DFT results

* Mo3VSe3Te5 in P3m1: rVV10 unit-cell parameter a 3.516 angstrom, cell length c 27.46 angstrom
* BiSc2SbTe6, 2D sheet: LAK (remark: doubtful) E_vac − E_CBM 4.69 eV
* La2Fe2O3S2 in I4/mmm, (100) surface, 3.9 Å film: DFT-PBEsol E_vac − E_CBM 4.52 eV
* L12 PtNi3 in Pm-3m, (111) surface, 6.2 Å film: HSEsol (remark: doubtful: it includes the strain energy of another functional's geometry) surface formation energy 1.35 J/m2
* orthorhombic Cu2SiSe2S in Cmc2_1, #36: N12 (remark: doubtful: it includes the strain energy of another functional's geometry) E_form -0.29 eV atom⁻¹
* Pt6ZnSb in P4/mmm, neutral Pt vacancy (next to 8 Pt and 4 Zn), 32-atom cell: DFT-PBEsol electronic density of states near the Fermi level (within about 0.4 eV) 0.511 states/eV per atom
* monoclinic intermetallic Zr3Pd2Zn7 in C2/m, #12: vdW-DF2 electronic density of states near the Fermi level (within about 0.4 eV) 0.838 states/eV per atom
* orthorhombic intermetallic La2Ni2Ga in Cmmm, #65, neutral La-site vacancy (V_La), supercell of 30 atoms: SOGGA electronic density of states near the Fermi level (within about 0.4 eV) 0.784 states/eV per atom
* Fe2PtNiN in P4/mmm, Cd substituting for Ni, 1 in 6: DFT-PBEsol energy of substitution 1.52 eV
* orthorhombic NaTl3Br4 (sodium thallium bromide) in Cmmm, #65, neutral Na-site vacancy (V_Na), supercell of 32 atoms: DFT-r2SCAN computed largest E_g near the Fermi energy 2.467 eV, computed E_LUMO − E_HOMO 0.000 eV
* ZrSnS4 in Cm: rev-vdW-DF2 mean atomic volume 23.1 Å³ per atom
* orthorhombic InPd2RuMg3Ge2 in Amm2, #38: rSCAN computed band gap 0.00 eV
* monoclinic Ba2V3O9 (barium vanadium oxide) in P2_1, #4: r2SCAN+D3(BJ)-ATM computed E_LUMO − E_HOMO 0.820 eV
* 6H-ZnS, Ge substituting for S (Ge_S) (site 1 of 3), on 1 of 24 sublattice sites: DFT (LDA) (remark: doubtful: the moment doesn't fit the electron count, so bands are partly filled on this k-mesh) M_tot per cell 0.624 μ_B, largest atomic spin magnetic moment 0.307 μ_B
* orthorhombic intermetallic Mg3PdCu in Cmcm, #63, (100) face, 8.9 Å thin film: DFT-r2SCAN surface formation energy 1.06 J/m2
* TiMnO4 in I-4m2: r2SCAN-L total magnetic moment per atom 0.50 μB/atom